Simulation summary

r2SCAN predicts that the 6H-SiC(000-1)/YNi3 interface has an energy per unit interface area of 1.04 J m⁻².

r2SCAN with HSE06 band edges gives Ta on α-Ga2O3(0001) (remark: this method failed its lab check) an electron Schottky barrier of 0.77 eV and a hole Schottky barrier of 3.85 eV.

r2SCAN+rVV10 predicts that I-42d CuGaSe2(110) on R-3m Ba3V2O8(01-12) has a W_sep of 0.83 J m⁻², a shortest distance across the interface of 1.90 Å and an interface dipole Δ of 2.11 eV.

r2SCAN+rVV10 predicts that Ac(111) on top of CaAgP(10-10) has a shortest distance across the interface of 3.23 Å and an interface dipole Δ of -0.51 eV.

r2SCAN+rVV10 gives VN(100) on top of PdAs2(100) a W_sep of 1.42 J m⁻², a shortest distance across the interface of 2.53 Å and a work function difference (film minus the substrate) of -1.61 eV.

r2SCAN+rVV10 predicts that YScO3(110) on top of tetragonal MoO2(100) (remark: this method missed its lab check) has an out-of-plane static dielectric constant of the film of 25.1.

r2SCAN+rVV10 predicts that P42/mnm Ti2N(110) on P-3m1 TiS2(0001) has a shortest distance across the interface of 2.32 Å and an interface dipole Δ of -2.37 eV.

r2SCAN+rVV10 with dielectric-dependent hybrid r2SCAN band edges predicts that I-42d CuGaSe2(103) on I-42d CuInSe2(103), fit 2 (remark: not checked against measurements) has a hole barrier from the film into the substrate of 0.08 eV and an electron barrier from the substrate into the film of 0.62 eV.

r2SCAN predicts that NiGe(001) contact to Ge(001) with gallium substituted for germanium at the interface (1.03×10¹⁴ per cm²) (remark: the contact is strongly strained; an idealized interface; this method failed its lab check) has a ΔE vs. main interface site (Ge site, Ge interior) of 0.55 eV, a ΔE (substituting for Ge in Ge atomic layer 7, with respect to the main interfacial site) of 0.51 eV, an energy difference ΔE (substitutional site in the 3rd Ge atomic plane minus main interfacial site) of 0.30 eV, an energy with respect to the main interfacial site when replacing Ge in the first atomic layer of germanium of 0.24 eV, an energy for Ge-site substitution in the second NiGe atomic layer with respect to the main interfacial site of 0.00 eV and a site energy for Ge-site substitution in the third atomic plane of NiGe (referenced to the main interfacial site) of 0.11 eV.

r2SCAN+rVV10 with HSE06 band edges predicts that Rh2O3(010)/Gd3GaO6(110) (remark: 4f levels left out) has a hole barrier from the film into the substrate of 0.26 eV and an electron barrier from the substrate into the film of -2.50 eV.

r2SCAN predicts that the 3C-SiC(001)/ZrCu5 interface has an energy per unit interface area of 1.68 J m⁻².

r2SCAN with HSE06 band edges gives the AlN(000-1)/Pd2Ga interface (remark: this method failed its lab check) an electron Schottky barrier of 3.60 eV and a hole Schottky barrier of 2.01 eV.